First-principles data

## PtSbTe4 in P2/m
r²SCAN+rVV10 results
occupied Te 5s band centre relative to E_F: -11.62 eV
Te 5p electron count per atom (filled states): 4.1
occupied Te 5p band centre relative to E_F: -3.33 eV

## LaAgIn in P-62m
r²SCAN results
remark: metallic, and in good metals electrons carry most of the heat
ratio of bulk to shear moduli (K/G): 2.29
longitudinal speed of sound: 3.63 km/s
transverse speed of sound: 1.91 km/s
v_m: 2.13 km/s
Debye temperature: 215 K
minimum lattice thermal conductivity: 0.47 W m⁻¹ K⁻¹

## SnMn2 in Pnma
r²SCAN results
density of states at the Fermi energy including spin-orbit interaction: 0.68 per eV per atom

## Au2Mg4Ca in P42/mnm
r²SCAN results
first-neighbor distance r(Mg–Au): 2.75 angstrom
first-neighbor distance r(Ca–Au): 3.26 angstrom

## HfBeRb2Se4 in Fddd
r²SCAN+rVV10 shifted to the HSE06 gap results
n(0): 2.10
electronic dielectric constant: 4.40
n(589 nm): 2.20
long-wavelength birefringence: 0.154
refractive-index anisotropy at 589 nm: 0.192
Abbe number V_d: 15

## Co13Fe4Y2 in R3m
r²SCAN results
electronic density of states at the Fermi level N(E_F): 0.76 per eV per atom

## Fe2NbHf in P4/mmm
r²SCAN results
plasma frequency ω_p: 3.73 eV
v_F,rms: 3.40 ×10⁵ m/s
λ × ρ_0: 13.1 ×10⁻¹⁶ Ω m²
lowest free-carrier plasma energy: 3.53 eV
highest plasma frequency ω_p in any direction: 3.83 eV
ρ × λ (best axis): 12.6 ×10⁻¹⁶ Ω m²

## Nb2HfSi2 in P4/mbm
r²SCAN results
ε″ (interband, 0.5 eV): 46
ε″ (interband, 0.75 eV): 43
ε″ (interband, 1 eV): 36
ε″ (interband, 1.25 eV): 37
ε″ (interband, 1.5 eV): 29
ε″ (interband, 2 eV): 22

## MgBiRbTe3 in P21/m
r²SCAN+rVV10 shifted to the HSE06 gap results
calculated absorption onset energy minus bandgap: 0.27 eV
direct-transition absorption onset at α = 10 × 10⁴ cm⁻¹: 2.40 eV
absorption coefficient at 589 nm from direct transitions: 0.00 per μm
limiting efficiency of a 0.5-micrometre-thick solar cell based on the direct absorption spectrum: 15.7 %

## Y6P3Se2S in C2/m
r²SCAN results
ε″ (interband, 0.5 eV): 4.6
ε″ (interband, 0.75 eV): 1.5
ε″ (interband, 1 eV): 6.6
ε″ (interband, 1.25 eV): 4.1
ε″ (interband, 1.5 eV): 2.0
ε″ (interband, 2 eV): 1.1

## ordered PdSe1.5S0.5 in C2/m
r²SCAN+rVV10 results
G-modulus: 28.1 GPa
Young's modulus of elasticity: 72.9 GPa
Poisson's ratio ν: 0.30
density ρ: 6.92 g cm⁻³
bulk modulus of elasticity: 49.4 GPa
universal anisotropy factor A_U: 2.8

## GaPdRuZr in I-4m2
r²SCAN results
Zr-4d N(E_F) per eV per Zr atom: 0.33
Ru-4d N(E_F) per eV per Ru atom: 0.28
Pd-4d N(E_F) per eV per Pd atom: 0.13
Ga-4s N(E_F) per eV per Ga atom: 0.016
Ga-4p N(E_F) per eV per Ga atom: 0.23

## CeOF2 in P4/mmm
r²SCAN results
E_f: -3.80 eV/atom

## WPuB4 in Pbam
r²SCAN results
mean atoms-in-molecules (AIM) charge on Pu: 1.49 e
mean atoms-in-molecules (AIM) charge on W: 0.85 e
mean atoms-in-molecules (AIM) charge on B: -0.59 e

## ZrAg3Cl7 in Cm
r²SCAN+rVV10 results
Ag 4d electron count per atom (filled states): 9.9
barycentre of the filled part of the Ag 4d band referenced to the valence band edge E_v: -2.04 eV
Zr 4d electron count per atom (filled states): 2.4
Cl 3p electron count per atom (filled states): 5.5
barycentre of the filled part of the Cl 3p band referenced to the valence band edge E_v: -2.93 eV

## orthorhombic CaSiN2
r²SCAN results
average volume of calcium atoms by Bader partitioning: 12.2 Å^3
average volume of silicon atoms by Bader partitioning: 3.3 Å^3
average volume of nitrogen atoms by Bader partitioning: 16.4 Å^3

## Pt4Pd3Mn in C2/m
r²SCAN results
calculated E_g^SOC: 0.00 eV

## Hg2GeSe4 in I-4
r²SCAN+rVV10 results
G-modulus: 18.1 GPa
Young's modulus of elasticity: 47.0 GPa
Poisson's ratio ν: 0.30
density ρ: 7.10 g cm⁻³
bulk modulus of elasticity: 37.9 GPa
universal anisotropy factor A_U: 1.2
experiment: density = 7.241 g/cm³ (low-temperature tetragonal, 150 K, calculated from lattice parameters, X-ray)

## GaMoVC in P-6m2
r²SCAN results
first-neighbor distance r(V–C): 2.02 angstrom
first-neighbor distance r(Mo–C): 2.11 angstrom
first-neighbor distance r(V–Ga): 2.68 angstrom
first-neighbor distance r(Mo–Ga): 2.75 angstrom

## SnTiHf in P4/nmm
r²SCAN results
average volume of hafnium atoms by Bader partitioning: 17.8 Å^3
average volume of titanium atoms by Bader partitioning: 14.0 Å^3
average volume of tin atoms by Bader partitioning: 30.0 Å^3

## Sn2In2Au3 in C2/m
r²SCAN results
mean atoms-in-molecules (AIM) charge on Au: -0.82 e
mean atoms-in-molecules (AIM) charge on In: 0.74 e
mean atoms-in-molecules (AIM) charge on Sn: 0.48 e

## C19H13N in P-1
r²SCAN+rVV10 shifted to the HSE06 gap results
refractive index n for 589 nm light polarised nearly perpendicular to (010): 1.84
n(589 nm) at 6° from c: 2.13
n (λ = 589 nm, E nearly ⊥ bc): 2.14

## Hf3CN2 in P-3m1
r²SCAN results
real part of the dielectric constant at a wavelength of 633 nm: -7.7
ε″(633 nm): 1.6

## MgRuSb in P4/nmm
r²SCAN results
Mg-site V_zz: -0.54 ×10²¹ V/m²
asymmetry parameter of the electric field gradient at Mg: 0.00
abs(C_Q) for Mg: 2.61 MHz
highest Mg NQR frequency: 0.784 MHz
Ru-site V_zz: 0.79 ×10²¹ V/m²
asymmetry parameter of the electric field gradient at Ru: 0.00